Calculated properties

Within r²SCAN on r²SCAN+rVV10 geometries, a surface Ti atom (bonded to 5 O, and to S of the adsorbate; 1.6 Å below the adsorbate-free surface's top heavy atom) beside intact adsorbed HexSH on surface-hydroxylated anatase TiO₂(001) (4.7 OH_t/nm²) (surface coverage 0.78 nm⁻²) (remark: the real surface's full reconstruction is left out) is found to have a Bader charge of Ti (ground state) of 2.29 e and a Bader charge of Ti (with the core hole, counting its charge) of 2.08 e.
A surface Ti atom (bonded to 5 N, and to N of the adsorbate; level with the adsorbate-free surface's top heavy atom; one of 3 alike) beside intact adsorbed Hf(NEtMe)4 on bare (100) face of TiN (surface coverage 0.56 nm⁻²) was studied in r²SCAN on r²SCAN+rVV10 geometries, where its Bader charge of Ti (ground state) equals 1.84 e, its Bader charge of Ti (with the core hole, counting its charge) equals 1.46 e and its range of the initial-state Ti 2p3/2 shifts over the like atoms (highest less lowest) equals 0.39 eV.
Ti migration by the vacancy mechanism in OsAl (Pm-3m) (on Al's site, paired with a vacancy of Al) was studied in r²SCAN, where its Bader charge of Ti (at the transition state) equals 1.45 e, its magnetic moment of Ti (at the transition state) equals 0 μB, its relaxation volume (at the transition state) equals 2.6 Å³ and its shortest Ti-Os distance (at the transition state) equals 2.41 Å.
Within r²SCAN, an extra Ti atom in amorphous Si4O5N2 (charge 0, mean over cells) (remark: a learned potential made the glass) is found to have a Bader charge of Ti (at the transition state of migration) of 1.52 e, a net spin moment (at the transition state of migration) of 1 μB, a distance from Ti to its nearest atom (at the transition state of migration) of 2.00 Å and a strain energy of the glass (at the transition state of migration) of 6.57 eV.
A defect pair of an O self-interstitial and a substitutional Ti impurity at the Ga site (Oᵢ–Ti_{Ga}) in beta-Ga₂O₃ (charge -1, on the Ga site with 6 O at 1.94 to 2.07 Å, atom: Ti with 7 O at 1.91 to 2.36 Å, part of the defect) was studied in r²SCAN, where its Bader charge of Ti (ground state) equals 2.27 e.
A Ti atom (in Cl3Ti; bonded to 3 Cl, and to S of the surface) of the adsorbed product of the step S-H* + TiCl4 → S-TiCl3* + HCl on SH/H-terminated Ge(100)-(2×1) (one of each per dimer, all SH on the same side of the dimer row) (surface coverage 0.78 nm⁻²) was studied in r²SCAN on r²SCAN+rVV10 geometries (remark: the product may have lower forms), where its Bader charge of Ti (ground state) equals 1.91 e.